According to DFT-PBEsol, cubic inverse perovskite Sr3GeO (remark: doubtful) has a lowest optical phonon at the zone centre (negative if imaginary) of 69.24 cm⁻¹.
At the rVV10 level, orthorhombic germanium(II) oxide (GeO) in Pmn21 shows a lowest optical phonon at the zone centre (negative if imaginary) of 87.21 cm⁻¹.
According to MACE-MPA-0+D3(BJ) (machine-learned potential), hexagonal BaZnOTe in P63mc has a lowest optical phonon at the zone centre (negative if imaginary) of 43.26 cm⁻¹.
According to DFT-PBEsol, double perovskite Ba2ScNbO6 in Fm-3m has a lowest optical phonon at the zone centre (negative if imaginary) of 81.63 cm⁻¹, a mean lattice thermal conductivity at 300 K of 5.929 W/(m K) and a mean lattice thermal conductivity at 300 K with a single isotope of each element of 5.942 W/(m K).
According to DFT (r2SCAN), tetragonal Lu10CuAu in I4/mmm has a lowest optical phonon at the zone centre (negative if imaginary) of 38.55 cm⁻¹.
At the DFT-PBEsol level, trigonal Ti4Si2CN in P-3m1 shows a lowest optical phonon at the zone centre (negative if imaginary) of 123.0 cm⁻¹.
At the DFT-PBEsol level, orthorhombic TaIr in Cmmm (same cell size and shape as VIr) shows a lowest optical phonon at the zone centre (negative if imaginary) of 93.33 cm⁻¹.
At the hybrid DFT (HSE06) level, rhombohedral PdNiF6 in R-3 shows a lowest optical phonon at the zone centre (negative if imaginary) of 138.6 cm⁻¹.
At the DFT (r2SCAN) level, La2Rh3Ge in R-3m shows a lowest optical phonon at the zone centre (negative if imaginary) of 71.95 cm⁻¹.
According to DFT-PBEsol, NbNiCd in F-43m has a lowest optical phonon at the zone centre (negative if imaginary) of 183.2 cm⁻¹.
At the MACE-MPA-0 (machine-learned potential) level, tetragonal Ba2ScO3Cl in P4/nmm shows a lowest optical phonon at the zone centre (negative if imaginary) of 42.00 cm⁻¹.
At the SevenNet-0 (machine-learned potential) level, monoclinic Ba5MgS6 in C2/m shows a lowest optical phonon at the zone centre (negative if imaginary) of -116.5 cm⁻¹.
At the hybrid DFT (HSE06) level, Ti6BP2 in P-62m shows a lowest optical phonon at the zone centre (negative if imaginary) of 232.5 cm⁻¹.
According to DFT (LDA), 3R-MoSe2 in R3m (-1% uniaxial strain along [11-20]) has a lowest optical phonon at the zone centre (negative if imaginary) of 168.5 cm⁻¹.
At the PET-OMAD-S (machine-learned potential) level, ZrMgSi in P-6m2 (remark: doubtful: it relaxed to a cell whose proportions differ from the given one's by over 8%) shows a lowest optical phonon at the zone centre (negative if imaginary) of 90.54 cm⁻¹.
According to DFT (r2SCAN), rhombohedral CaCrF6 in R-3m (same cell size and shape as SrCrF6) (remark: doubtful: the run may have ended in a false, metastable or unconverged electronic or spin state) has a lowest optical phonon at the zone centre (negative if imaginary) of -727.4 cm⁻¹.